DFT results

Crystal & Symmetry & System & Theory & Computed band gap [eV] \\
\hline
RuCuAl & P4/nmm & - & GGA-PBEsol & 0.0 \\
GeSi5N8 & F-43m & +1.6% [111] uniaxial strain & LDA & 3.2 \\